CuLiNp2O2Se2 (P-4m2)
functional: r²SCAN
sizes of spin moments (with spin-orbit coupling, Np): 3.17 μB

Ca2Pt3Si4V (P-4m2)
functional: r²SCAN
sizes of spin moments (with spin-orbit coupling, V): 1.86 μB

MgVPt14 (P4/mmm)
functional: r²SCAN
sizes of spin moments (with spin-orbit coupling, V): 1.02 μB

F6NaOs (Fm-3m)
functional: r²SCAN
sizes of spin moments (with spin-orbit coupling, Os): 1.37 μB

HfO3Pu (Pnma)
functional: r²SCAN
sizes of spin moments (with spin-orbit coupling, Pu): 4.74 μB

Al2CoFeHf2Pt2 (P-4m2)
functional: r²SCAN
sizes of spin moments (with spin-orbit coupling, Co): 1.65 μB
net spin moment (with spin-orbit coupling): 1.60 μB per formula unit

O4PuSc (R-3m)
functional: r²SCAN
sizes of spin moments (with spin-orbit coupling, Pu): 2.67 μB
net spin moment (with spin-orbit coupling): 2.90 μB per formula unit

Ti2FeIr2CuIn2 (P-4m2)
functional: r²SCAN
sizes of spin moments (with spin-orbit coupling, Fe): 2.61 μB

FeK3O9Os2 (P-3m1)
functional: r2SCAN+U
sizes of spin moments (with spin-orbit coupling, Fe): 3.94 μB
sizes of spin moments (with spin-orbit coupling, Os): 0.41 μB

Tl2Au2PuSe4 (C2/m)
functional: r2SCAN+rVV10
sizes of spin moments (with spin-orbit coupling, Pu): 4.10 μB

K2Ni2NpS4 (C2/m)
functional: r²SCAN
sizes of spin moments (with spin-orbit coupling, Ni): 0.87 μB
sizes of spin moments (with spin-orbit coupling, Np): 2.87 μB

Ca2FeO6Sb (P21/m)
functional: r2SCAN+U
sizes of spin moments (with spin-orbit coupling, Fe): 3.96 μB

Au2Ba8RhZn (P2/m)
functional: r²SCAN
sizes of spin moments (with spin-orbit coupling, Zn): 0.19 μB

CuMgO4Pt (Imma)
functional: r2SCAN+U
sizes of spin moments (with spin-orbit coupling, Cu): 0.65 μB

AuMn4N2Ni (P-6m2)
functional: r²SCAN
sizes of spin moments (with spin-orbit coupling, Mn): 3.26 μB
sizes of spin moments (with spin-orbit coupling, Ni): 0.47 μB

EuHgRbSe3 (Cmcm)
functional: r2SCAN+rVV10
sizes of spin moments (with spin-orbit coupling, Eu): 6.42 μB

CsRb2UO4 (C2/m)
functional: r2SCAN+U
sizes of spin moments (with spin-orbit coupling, U): 0.78 μB

NaPuSSe (R3m)
functional: r²SCAN
sizes of spin moments (with spin-orbit coupling, Pu): 4.59 μB
net spin moment (with spin-orbit coupling): 4.85 μB per formula unit

I7SV3 (Cm)
functional: r2SCAN+U+rVV10
sizes of spin moments (with spin-orbit coupling, V): 1.90 μB
net spin moment (with spin-orbit coupling): 6.03 μB per formula unit

In2PtRu (P4/mmm)
functional: r²SCAN
sizes of spin moments (with spin-orbit coupling, Ru): 0.22 μB
net spin moment (with spin-orbit coupling): 0.19 μB per formula unit

CrIn2Pt9 (P4/mmm)
functional: r²SCAN
sizes of spin moments (with spin-orbit coupling, Cr): 2.99 μB

Br6KRb2U (C2/m)
functional: r2SCAN+U
sizes of spin moments (with spin-orbit coupling, U): 2.67 μB
net spin moment (with spin-orbit coupling): 2.90 μB per formula unit

CrGeTe3 (R-3)
functional: r2SCAN+rVV10
sizes of spin moments (with spin-orbit coupling, Cr): 3.20 μB
net spin moment (with spin-orbit coupling): 3.01 μB per formula unit

AmCs6S4 (P63mc)
functional: r2SCAN+rVV10
sizes of spin moments (with spin-orbit coupling, Am): 6.11 μB

CaF8LiPu (C2)
functional: r²SCAN
sizes of spin moments (with spin-orbit coupling, Pu): 2.53 μB
net spin moment (with spin-orbit coupling): 2.85 μB per formula unit

MnO21P6Ta2 (P21/c)
functional: r2SCAN+U
sizes of spin moments (with spin-orbit coupling, Mn): 4.25 μB
net spin moment (with spin-orbit coupling): 5.00 μB per formula unit

Cl8Ge2MnTl (P-1)
functional: r2SCAN+U+rVV10
sizes of spin moments (with spin-orbit coupling, Mn): 3.74 μB

Np2Rb2RhS6 (C2/m)
functional: r2SCAN+rVV10
sizes of spin moments (with spin-orbit coupling, Np): 3.09 μB
net spin moment (with spin-orbit coupling): 6.74 μB per formula unit

B2CoFeHf (I-4m2)
functional: r²SCAN
sizes of spin moments (with spin-orbit coupling, Fe): 2.23 μB
sizes of spin moments (with spin-orbit coupling, Co): 1.03 μB
net spin moment (with spin-orbit coupling): 3.19 μB per formula unit

CoAlPaO6 (P312)
functional: r2SCAN+U
sizes of spin moments (with spin-orbit coupling, Co): 1.00 μB

NiPt3Sn (Pnma)
functional: r²SCAN
sizes of spin moments (with spin-orbit coupling, Ni): 0.92 μB
sizes of spin moments (with spin-orbit coupling, Pt): 0.10 μB
net spin moment (with spin-orbit coupling): 1.14 μB per formula unit

Mn2Pt9Al (P4/mmm)
functional: r²SCAN
sizes of spin moments (with spin-orbit coupling, Mn): 4.05 μB
net spin moment (with spin-orbit coupling): 8.93 μB per formula unit